compound  symmetry  case  method  electronic DOS in a window of about ±0.2 eV centered on the Fermi energy [states/eV per atom]  strain energy E_s [meV/atom]  mean biaxial stress (tension positive) [GPa]
AlV  P-6m2, hexagonal  (0001) plane strained biaxially by +1.5%, remaining dimensions unchanged  DFT-PBE  0.717  6.955  4.902